First-principles data

compound & space group & system & method & result \\
\hline
KVOBr3Cl & P1 & +1.5% biaxial strain in the (001) plane & DSH & calculated minimum direct band gap 3.643 eV \\
tetragonal Al$_{2}$CTe & I$\bar{4}$2d & - & HSE06 & calculated minimum direct band gap 1.407 eV; harmonic mean of the directional hole effective masses 0.419 m_0 \\